DFT results

| Compound | Symmetry | Case | Theory | Remark | Result |
|---|---|---|---|---|---|
| ordered Hf0.5Zr0.5O2 | #7 | Mg–H defect pair (Mg(Hf)–H(i)), spin magnetic moments of 1 and 0 μB in charge states +2 and +1, respectively, metastable in charge state +1 | HISS | such values missed their lab check | Franck–Condon energy EFC in final charge state +2, from the ground-state geometry of initial charge state +1 1.47 eV; S (q = +2, from the q = +1 geometry) 40; effective phonon energy ħΩ in charge state +2, along the +2/+1 configuration coordinate 33 meV; Franck–Condon energy EFC in final charge state +1, from the ground-state geometry of initial charge state +2 1.50 eV; S (q = +1, from the q = +2 geometry) 39; effective phonon energy ħΩ in charge state +1, along the +2/+1 configuration coordinate 34 meV |
| diamond-cubic Ge | Fd-3m | Bi on Ge's site next to interstitial O, net spin 1 μB at charge 0 and 0 μB at charge -1 | r2SCAN | one charge is never the lowest (negative U); the pair isn't bound at some charges; such values missed their lab check | Franck–Condon energy EFC in final charge state 0, from the ground-state geometry of initial charge state -1 0.17 eV; S (q = 0, from the q = -1 geometry) 21; effective phonon energy ħΩ in charge state 0, along the 0/-1 configuration coordinate 8 meV; Franck–Condon energy EFC in final charge state -1, from the ground-state geometry of initial charge state 0 0.37 eV; S (q = -1, from the q = 0 geometry) 24; effective phonon energy ħΩ in charge state -1, along the 0/-1 configuration coordinate 15 meV |
| β-Si3N4 | #176 | Ta interstitial defect, spin magnetic moments of 0 and 1 μB in charge states -1 and -2, respectively, metastable in charge state -1 | HISS | one charge is never the lowest (negative U); a lower electronic state was found; the same atoms are lower as another defect; such values missed their lab check | Franck–Condon energy EFC in final charge state -1, from the ground-state geometry of initial charge state -2 0.61 eV; S (q = -1, from the q = -2 geometry) 11; effective phonon energy ħΩ in charge state -1, along the -1/-2 configuration coordinate 44 meV; Franck–Condon energy EFC in final charge state -2, from the ground-state geometry of initial charge state -1 0.60 eV; S (q = -2, from the q = -1 geometry) 10; effective phonon energy ħΩ in charge state -2, along the -1/-2 configuration coordinate 46 meV |
| beta-Ga2O3 | #12 | P-on-O substitution, oxygen site having 4 gallium neighbours, mean distance 2.01 Å, excess of spin-up over spin-down worth 0 μB at charge +5 and 1 μB at charge +4 | HSE06 | it has rearranged away from the named sites; the same atoms are lower as another defect; one charge is never the lowest (negative U); an unsure charge correction; such values missed their lab check | Franck–Condon energy EFC in final charge state +5, from the ground-state geometry of initial charge state +4 2.32 eV; S (q = +5, from the q = +4 geometry) 40; effective phonon energy ħΩ in charge state +5, along the +5/+4 configuration coordinate 56 meV; effective phonon energy ħΩ in charge state +4, along the +5/+4 configuration coordinate 34 meV |
| 2H-WS2 | - | N-on-S substitution, total spin moment of 1 μB in the 0 charge state and 0 μB in the -1 charge state | HISS | such values missed their lab check | Franck–Condon energy EFC in final charge state 0, from the ground-state geometry of initial charge state -1 0.02 eV; S (q = 0, from the q = -1 geometry) 0.95; effective phonon energy ħΩ in charge state 0, along the 0/-1 configuration coordinate 23 meV; Franck–Condon energy EFC in final charge state -1, from the ground-state geometry of initial charge state 0 0.02 eV; S (q = -1, from the q = 0 geometry) 1.0; effective phonon energy ħΩ in charge state -1, along the 0/-1 configuration coordinate 23 meV |
| alpha-Al2O3 | #167 | vanadium-on-Al substitution, total spin moment of 0 μB in the +2 charge state and 1 μB in the +1 charge state | HISS | such values missed their lab check | Franck–Condon energy EFC in final charge state +2, from the ground-state geometry of initial charge state +1 1.32 eV; S (q = +2, from the q = +1 geometry) 17; effective phonon energy ħΩ in charge state +2, along the +2/+1 configuration coordinate 71 meV; Franck–Condon energy EFC in final charge state +1, from the ground-state geometry of initial charge state +2 1.45 eV; S (q = +1, from the q = +2 geometry) 19; effective phonon energy ħΩ in charge state +1, along the +2/+1 configuration coordinate 71 meV |
| 2H-WSe2 | - | Re-on-W substitution, total spin moment of 1 μB in the 0 charge state and 0 μB in the -1 charge state | r2SCAN | one charge would lose its carrier to a band; such values missed their lab check | Franck–Condon energy EFC in final charge state 0, from the ground-state geometry of initial charge state -1 0.14 eV; S (q = 0, from the q = -1 geometry) 11; effective phonon energy ħΩ in charge state 0, along the 0/-1 configuration coordinate 13 meV; effective phonon energy ħΩ in charge state -1, along the 0/-1 configuration coordinate 13 meV; full width at half maximum of the emission band at 0 K for hole capture at charge -1 0.11 eV |
| wurtzite AlN | P63mc | Pt on Al's site, net spin 3 μB at charge 0 and 2 μB at charge -1 | HISS | such values missed their lab check | Franck–Condon energy EFC in final charge state 0, from the ground-state geometry of initial charge state -1 0.65 eV; S (q = 0, from the q = -1 geometry) 13; effective phonon energy ħΩ in charge state 0, along the 0/-1 configuration coordinate 41 meV; Franck–Condon energy EFC in final charge state -1, from the ground-state geometry of initial charge state 0 0.66 eV; S (q = -1, from the q = 0 geometry) 13; effective phonon energy ħΩ in charge state -1, along the 0/-1 configuration coordinate 41 meV |
| rhombohedral LaAlO3 | R-3c | vacancy of La, net spin 4 μB at charge +1 and 3 μB at charge 0 | HISS | the spin is unsure; from an extrapolated curve; such values missed their lab check | Franck–Condon energy EFC in final charge state +1, from the ground-state geometry of initial charge state 0 1.25 eV; S (q = +1, from the q = 0 geometry) 37 |
| c-In2O3 | - | Ru-on-In substitution, indium site having 6 oxygen neighbours, mean distance 2.18 Å, excess of spin-up over spin-down worth 3 μB at charge +2 and 2 μB at charge +1 | HSE06 | such values missed their lab check | Franck–Condon energy EFC in final charge state +2, from the ground-state geometry of initial charge state +1 0.72 eV; S (q = +2, from the q = +1 geometry) 14; effective phonon energy ħΩ in charge state +2, along the +2/+1 configuration coordinate 44 meV; Franck–Condon energy EFC in final charge state +1, from the ground-state geometry of initial charge state +2 0.72 eV; S (q = +1, from the q = +2 geometry) 15; effective phonon energy ħΩ in charge state +1, along the +2/+1 configuration coordinate 44 meV |
| monoclinic HfO2 | - | Si–vacancy defect pair (Si(Hf)–V(O)), 3-fold Hf-coordinated O site, mean distance 2.08 Å, total magnetic moment 0 μB for q = -2 and 1 μB for q = -3, metastable configuration for q = -2 | DD-r2SCAN | it has rearranged away from the named sites; a lower electronic state was found; one charge is never the lowest (negative U); such values missed their lab check | Franck–Condon energy EFC in final charge state -2, from the ground-state geometry of initial charge state -3 1.23 eV; S (q = -2, from the q = -3 geometry) 28; effective phonon energy ħΩ in charge state -2, along the -2/-3 configuration coordinate 39 meV; effective phonon energy ħΩ in charge state -3, along the -2/-3 configuration coordinate 33 meV |
| m-ZrO2 | - | Pt-on-Zr substitution, spin magnetic moments of 1 and 0 μB in charge states -1 and -2, respectively, metastable in charge state -2 | HSE06 | one charge is never the lowest (negative U); such values missed their lab check | Franck–Condon energy EFC in final charge state -1, from the ground-state geometry of initial charge state -2 1.24 eV; S (q = -1, from the q = -2 geometry) 31; effective phonon energy ħΩ in charge state -1, along the -1/-2 configuration coordinate 35 meV; Franck–Condon energy EFC in final charge state -2, from the ground-state geometry of initial charge state -1 1.16 eV; S (q = -2, from the q = -1 geometry) 34; effective phonon energy ħΩ in charge state -2, along the -1/-2 configuration coordinate 29 meV |